Task: estimate the PBEsol ΔSCF on r2SCAN+rVV10 geometries result for an O atom (bonded to Mo, and to Ir of the surface) of intact adsorbed MoOCl4 on Ir(111), with a quarter layer of O in fcc hollows (2×2) (coverage 0.98 per nm²) (remark: its lab check passed, but had no case like this; at best metastable, as a reacted form is lower).
Answer: binding energy of the O 1s photoemission line (zero at the Fermi level, calibrated using one measured line) 530.49 eV

Task: estimate the PBEsol ΔSCF on r2SCAN+rVV10 geometries result for a surface O atom (bonded to 2 Hf, and to Ti of the adsorbate; 0.7 Å below the adsorbate-free surface's top heavy atom) beside the adsorbed product of the step O-H* + O-Ti(OiPr)3* → (O)2Ti(OiPr)2* + iPrOH (earlier: Ti(OiPr)4 binds at O-H and loses OiPr as iPrOH) on hydroxylated monoclinic HfO2(-111), with 2.3 terminal OH and 2.3 bridging OH per nm² (coverage 0.76 per nm²) (remark: its lab check passed, but had no case like this; the product may have lower forms).
Answer: E$_{B}$(O 1s) (adsorbate-free surface E$_{vac}$ = 0, calibrated to one experimental line) 535.18 eV and ΔBE(O 1s) vs. the substrate peak -0.17 eV

Task: estimate the r2SCAN ΔSCF on r2SCAN+rVV10 geometries result for an O atom (in C9H21O3Ti; bonded to C and Ti; one of 3 alike) of the adsorbed product of the step O-H* + Ti(OiPr)4 → O-Ti(OiPr)3* + iPrOH on Ge(100)-(2×1) with every dimer capped by one OH and one H, the OH groups aligned on one side of the row (θ = 0.78 nm⁻²) (remark: its lab check passed, but had no case like this; the product may have lower forms).
Answer: E$_{B}$(O 1s) (adsorbate-free surface E$_{vac}$ = 0, calibrated to one experimental line) 535.84 eV

Q: What does r2SCAN ΔSCF on r2SCAN+rVV10 geometries give for an O atom (in C3H9O3Sn; bonded to C and Sn; one of 2 alike) of the adsorbed product of the step O-H* + Sn(OMe)4 → O-Sn(OMe)3* + MeOH on hydroxylated wz-ZnO(0001) (5.6 μ-OH nm⁻²) (θ = 0.92 nm⁻²) (remark: its lab check passed, but had no case like this; the slab has an unscreened polarization field; the slab's own field lowers the top's lines by roughly 0.2 eV against the substrate's; the product may have lower forms)?
A: The E$_{B}$(O 1s) (adsorbate-free surface E$_{vac}$ = 0, calibrated to one experimental line) is 534.26 eV, the ΔBE(O 1s) vs. the substrate peak is 0.98 eV and the initial-state part of BE(O 1s) − BE(substrate O 1s) is 0.00 eV.

Task: estimate the r2SCAN ΔSCF on r2SCAN+rVV10 geometries result for a surface O atom (bonded to 3 In, and to Si of the adsorbate; 0.2 Å above the adsorbate-free surface's top heavy atom) beside reacted SiH2Cl2 (split into ClH2Si (on O) and Cl (on In)) on clean In$_{2}$O$_{3}$(111) (bixbyite, space group Ia-3) (θ = 0.56 nm⁻²) (remark: its lab check passed, but had no case like this; other products may be lower).
Answer: E$_{B}$(O 1s) (adsorbate-free surface E$_{vac}$ = 0, calibrated to one experimental line) 536.73 eV, ΔBE(O 1s) vs. the substrate peak 1.79 eV, initial-state part of BE(O 1s) − BE(substrate O 1s) 0.97 eV and screening component of the substrate-referenced oxygen 1s binding-energy shift 0.82 eV

Q: What does HSE06 ΔSCF on r2SCAN+rVV10 geometries give for a surface O atom (bonded to H and Si, and to W of the adsorbate; donating an H bond to O; 0.2 Å below the adsorbate-free surface's top heavy atom) beside the adsorbed product of the step O-WCl4* + NH3 → O-WCl3(NH2)* + HCl (earlier: WCl5 binds at O-H and loses Cl as HCl) on (101) surface of α-cristobalite SiO$_{2}$ with a single-silanol density of 4.9 nm⁻² (θ = 0.61 nm⁻²) (remark: its lab check passed, but had no case like this; the product may have lower forms)?
A: The E$_{B}$(O 1s) (adsorbate-free surface E$_{vac}$ = 0, calibrated to one experimental line) is 538.93 eV and the ΔBE(O 1s) vs. the substrate peak is 0.98 eV.

Task: estimate the r2SCAN ΔSCF on r2SCAN+rVV10 geometries result for an O atom (bonded to H and P; donating an H bond to O) of intact adsorbed BuPO3H2 on am-Al$_{2}$O$_{3}$ with a surface OH concentration of 7.2 per nm² (θ = 0.45 nm⁻²) (remark: its lab check passed, but had no case like this; one small patch, and a learned potential made the glass; the surface is metastable, as it has a lower form).
Answer: E$_{B}$(O 1s) (adsorbate-free surface E$_{vac}$ = 0, calibrated to one experimental line) 538.00 eV, ΔBE(O 1s) vs. the substrate peak 1.97 eV, initial-state part of BE(O 1s) − BE(substrate O 1s) 1.26 eV and screening component of the substrate-referenced oxygen 1s binding-energy shift 0.71 eV

Task: estimate the r2SCAN ΔSCF on r2SCAN+rVV10 geometries result for a surface O atom (bonded to 3 Ru, and to Ru of the adsorbate; 0.1 Å above the adsorbate-free surface's top heavy atom) beside reacted (benzene)(1,3-cyclohexadiene)ruthenium (split into C6H8Ru (on O and Ru) and C6H6 (with no bond to the surface)) on (2×2)-O/Ru(0001) (0.25 ML, hcp hollow) (θ = 0.99 nm⁻²) (remark: its lab check passed, but had no case like this; other products may be lower).
Answer: binding energy of the O 1s photoemission line (zero at the Fermi level, calibrated using one measured line) 530.63 eV

Q: What does PBEsol ΔSCF on r2SCAN+rVV10 geometries give for a surface O atom (bonded to 3 Zr, and to Si of the adsorbate; 0.4 Å below the adsorbate-free surface's top heavy atom) beside intact adsorbed SiHCl3 on clean m-ZrO$_{2}$($\bar{1}$11) (θ = 0.75 nm⁻²) (remark: its lab check passed, but had no case like this; at best metastable, as a reacted form is lower)?
A: The E$_{B}$(O 1s) (adsorbate-free surface E$_{vac}$ = 0, calibrated to one experimental line) is 536.21 eV and the ΔBE(O 1s) vs. the substrate peak is 0.87 eV.

Task: estimate the PBEsol ΔSCF on r2SCAN+rVV10 geometries result for a surface O atom (bonded to 2 Ti, and to Si of the adsorbate; 0.9 Å below the adsorbate-free surface's top heavy atom) beside intact adsorbed SiH2Cl2 on anatase TiO$_{2}$(001) hydroxylated to 4.7 terminal OH groups/nm² (θ = 0.78 nm⁻²) (remark: its lab check passed, but had no case like this; the real surface's full reconstruction is left out; partly dissociated, with a bond stretched by over 18%).
Answer: E$_{B}$(O 1s) (adsorbate-free surface E$_{vac}$ = 0, calibrated to one experimental line) 536.82 eV and ΔBE(O 1s) vs. the substrate peak 1.13 eV

Q: What does PBEsol ΔSCF on r2SCAN+rVV10 geometries give for a surface O atom (bonded to 2 H and Al; donating 2 H bonds to O; level with the adsorbate-free surface's top heavy atom; one of 2 alike) beside reacted SiH2Cl2 (split into ClH2Si (on O) and Cl (with no bond to the surface)) on AlN(0001) with 0.75 ML OH and 0.25 ML H$_{2}$O together capping every top Al atom (θ = 1.00 nm⁻²) (remark: its lab check passed, but had no case like this; the slab has an unscreened polarization field; the surface is metastable, as it has a lower form; the slab's own field lowers the top's lines by roughly 0.55 eV against the substrate's; other products may be lower)?
A: The E$_{B}$(O 1s) (adsorbate-free surface E$_{vac}$ = 0, calibrated to one experimental line) is 537.96 eV.

Q: What does PBEsol ΔSCF on r2SCAN+rVV10 geometries give for an O atom (bonded to H and C, and to Mg of the surface; donating an H bond to O) of intact adsorbed iPrOH on clean MgO(100) (θ = 0.71 nm⁻²)?
A: The E$_{B}$(O 1s) (adsorbate-free surface E$_{vac}$ = 0, calibrated to one experimental line) is 537.15 eV and the ΔBE(O 1s) vs. the substrate peak is 3.11 eV.

Q: What does HSE06 ΔSCF on r2SCAN+rVV10 geometries give for a surface O atom (bonded to Si, and to Ta of the adsorbate; accepting an H bond from N; level with the adsorbate-free surface's top heavy atom) beside intact adsorbed TaCl5 on (0001)-oriented β-Si$_{3}$N$_{4}$ with surface concentrations of 6.0 × 10¹⁴ OH/cm² and 6.0 × 10¹⁴ NH/cm² (θ = 0.67 nm⁻²) (remark: its lab check passed, but had no case like this; the surface is metastable, as it has a lower form; a bond of the surface opens)?
A: The E$_{B}$(O 1s) (adsorbate-free surface E$_{vac}$ = 0, calibrated to one experimental line) is 536.62 eV.

Q: What does PBEsol ΔSCF on r2SCAN+rVV10 geometries give for an O atom (bonded to C, and to 2 Co of the surface) of intact adsorbed tBuCOOH on bare Co(0001) (coverage 1.19 per nm²) (remark: its lab check passed, but had no case like this)?
A: The binding energy of the O 1s photoemission line (zero at the Fermi level, calibrated using one measured line) is 532.72 eV.

Task: estimate the LAK ΔSCF on r2SCAN geometries result for an O atom (bonded to 4 Hf at 2.11 to 2.37 Å; 3.7 Å from the defect's centre; 4.3 Å into the monoclinic HfO2(001) from the electrode's outer plane) at H on O's site (1.6 Å into the monoclinic HfO2(001) from the electrode's outer plane) in a stack of monoclinic-phase HfO$_{2}$(001) capacitor with Ti$_{3}$AlC(001) electrodes (remark: atoms' shifts narrowly missed their lab check; one small model of the interface; the stack's own moments are left out; the oxide's binding energies are probably too high).
Answer: O 1s CEBE (zero at E$_{F}$, scale calibrated to one measured line) 531.67 eV

Task: estimate the PBEsol ΔSCF on r2SCAN+rVV10 geometries result for a surface O atom (bonded to 3 La, and to B of the adsorbate; 0.1 Å above the adsorbate-free surface's top heavy atom) beside reacted B2H6 (rearranged) on bare hexagonal La$_{2}$O$_{3}$(0001) surface (θ = 0.83 nm⁻²) (remark: its lab check passed, but had no case like this; other products may be lower; a little less sure, as it converged slowly).
Answer: E$_{B}$(O 1s) (adsorbate-free surface E$_{vac}$ = 0, calibrated to one experimental line) 535.07 eV

Task: estimate the PBEsol ΔSCF on r2SCAN+rVV10 geometries result for a surface O atom (bonded to H and Ga, and to Ti of the adsorbate; donating an H bond to O; 1.4 Å below the adsorbate-free surface's top heavy atom) beside the adsorbed product of the step O-Ti(OiPr)3* + H2O → O-Ti(OH)(OiPr)2* + iPrOH (earlier: Ti(OiPr)4 binds at O-H and loses OiPr as iPrOH) on am-InGaZnO$_{4}$ with a surface OH concentration of 6.9 per nm² (θ = 0.86 nm⁻²) (remark: its lab check passed, but had no case like this; one small patch, and a learned potential made the glass; the surface is metastable, as it has a lower form; the product may have lower forms).
Answer: E$_{B}$(O 1s) (adsorbate-free surface E$_{vac}$ = 0, calibrated to one experimental line) 536.09 eV and ΔBE(O 1s) vs. the substrate peak 1.45 eV

Task: estimate the RPBE ΔSCF on r2SCAN+rVV10 geometries result for an O atom (bonded to C; one of 2 alike) of intact adsorbed dicobalt hexacarbonyl tert-butylacetylene on clean (110) surface of molybdenum (θ = 0.65 nm⁻²) (remark: its lab check passed, but had no case like this; partly dissociated, with a bond stretched by over 18%; a charge-transfer final state, so the main line may lie higher).
Answer: binding energy of the O 1s photoemission line (zero at the Fermi level, calibrated using one measured line) 532.55 eV

Q: What does PBEsol ΔSCF on r2SCAN+rVV10 geometries give for a surface O atom (bonded to 2 Ta; accepting an H bond from N; 1.9 Å below the adsorbate-free surface's top heavy atom) beside reacted Hf(NMe2)4 (turned into C8H26HfN4 (with H2 from the slab, on O)) on amorphous Ta2O5 with 4.7 OH per nm² (coverage 0.79 per nm²) (remark: its lab check passed, but had no case like this; one small patch, and a learned potential made the glass; the surface is metastable, as it has a lower form; other products may be lower)?
A: The E$_{B}$(O 1s) (adsorbate-free surface E$_{vac}$ = 0, calibrated to one experimental line) is 535.10 eV and the ΔBE(O 1s) vs. the substrate peak is -0.24 eV.

Q: What does r2SCAN ΔSCF on r2SCAN+rVV10 geometries give for an O atom (in OH; bonded to H, and to Si of the surface) of reacted H2O2 (split into 2 × OH (on Si)) on Si$_{0.5}$Ge$_{0.5}$(100)-2×1 with 1 ML of Cl (one on every dimer atom) (θ = 0.82 nm⁻²) (remark: one random arrangement of the alloy; other products may be lower)?
A: The E$_{B}$(O 1s) (adsorbate-free surface E$_{vac}$ = 0, calibrated to one experimental line) is 537.89 eV.

Q: What does PBEsol ΔSCF on r2SCAN+rVV10 geometries give for an O atom (bonded to C, and to Cu of the surface; accepting an H bond from O) of intact adsorbed hexafluoroacetylacetone (enol) on clean (100) surface of copper (θ = 0.99 nm⁻²) (remark: its lab check passed, but had no case like this)?
A: The binding energy of the O 1s photoemission line (zero at the Fermi level, calibrated using one measured line) is 530.84 eV.

Q: What does r2SCAN ΔSCF on r2SCAN+rVV10 geometries give for an O atom (in C4H10GaO; bonded to C and Ga, and to Ga of the surface; accepting an H bond from O) of the adsorbed product of the step O-GaEt2* + N2O → O-GaEt(OEt)* + N2 (earlier: GaEt3 binds at O-H and loses Et as C2H6) on hydroxylated β-Ga2O3(010), with 5.8 terminal OH and 5.8 bridging OH per nm² (coverage 0.73 per nm²) (remark: its lab check passed, but had no case like this; the product may have lower forms)?
A: The E$_{B}$(O 1s) (adsorbate-free surface E$_{vac}$ = 0, calibrated to one experimental line) is 536.87 eV, the ΔBE(O 1s) vs. the substrate peak is 1.13 eV, the initial-state part of BE(O 1s) − BE(substrate O 1s) is 0.74 eV and the screening component of the substrate-referenced oxygen 1s binding-energy shift is 0.39 eV.

Task: estimate the r2SCAN ΔSCF on r2SCAN+rVV10 geometries result for a surface O atom (bonded to 3 Cu, and to Al of the adsorbate; 0.4 Å below the adsorbate-free surface's top heavy atom) beside reacted AlMe3 (split into CH3Al (on O), CH3 (on O) and CH3CuO (with CuO from the slab, with no bond to the surface)) on bare Cu2O(111) (coverage 0.81 per nm²) (remark: its lab check passed, but had no case like this; another termination may be more stable; the surface is metastable, as it has a lower form; includes a rearrangement of the slab; other products may be lower).
Answer: E$_{B}$(O 1s) (adsorbate-free surface E$_{vac}$ = 0, calibrated to one experimental line) 535.73 eV, ΔBE(O 1s) vs. the substrate peak 0.00 eV, initial-state part of BE(O 1s) − BE(substrate O 1s) -0.44 eV and screening component of the substrate-referenced oxygen 1s binding-energy shift 0.44 eV

Task: estimate the LAK ΔSCF on r2SCAN geometries result for an O atom (bonded to 3 Al at 1.87 to 1.93 Å and 1 Ti at 2.20 Å; bonded to the added Al; 2.1 Å into the amorphous Al2O3 from the electrode's outer plane) at Al on N's site (2.1 Å into the amorphous Al2O3 from the electrode's outer plane) in a stack of amorphous Al2O3 between TiN(001) electrodes with 5.2 more O per nm² (remark: atoms' shifts narrowly missed their lab check; one small model of the interface; the stack has a lower, rebuilt form; includes a wider rearrangement of the stack; atoms move off their sites; the oxide's binding energies are probably too high).
Answer: O 1s CEBE (zero at E$_{F}$, scale calibrated to one measured line) 532.04 eV